Formula; System; Theory; Remark; Result
initially bare WO3(001) (monoclinic phase) + 5.5 HBr/nm² adsorbed; removal of one surface atom as H2O(g), 1.08 nm² supercell; RPBE//r2SCAN+rVV10; "not checked against measurements; an upper bound"; lowest-energy removal cost among the sites examined, any ligands taken off the surface 0.68 eV
a single Al adatom on Ag(111) under 1.5% of biaxial tension; -; PBEsol; not checked against measurements; "surface migration energy by the hopping mechanism, easiest direction 0.064 eV; surface exchange barrier 0.678 eV"